Calculated properties

When Al<sub>Ge</sub> in BaGeF<sub>6</sub> (No. 166) is calculated with r2SCAN with HSE06 band edges (remark: further charges may be stable), the (1-/0) acceptor level above the valence band is 2.89 eV and the (1-/0) acceptor level below the conduction band is 5.68 eV.
When N<sub>As</sub> in IrSbAs (No. 14) (optimal growth conditions for forming the defect) is calculated with r2SCAN with HSE06 band edges (remark: further charges may be stable), the energy of formation for net charge +2 with the electron chemical potential at the VBM is 3.73 eV, the energy of formation for net charge +1 with the electron chemical potential at the VBM is 3.53 eV, the energy of formation for net charge 0 with the electron chemical potential at the VBM is 3.46 eV and the energy of formation for net charge -2 with the electron chemical potential at the VBM is 6.12 eV.
We ran r²SCAN on a random substitutional alloy of FeAl<sub>0.233</sub>Si<sub>0.767</sub> (No. 221) and found that its volume per atom is 10.4 Å^3/atom.
We ran r2SCAN+U on a (10-14)-oriented surface of škáchaite (CaCo(CO<sub>3</sub>)<sub>2</sub>) (top layer O, then O and C) and found that its magnetic moment within the atomic spheres of the uppermost Co atoms is 2.60 Bohr magnetons.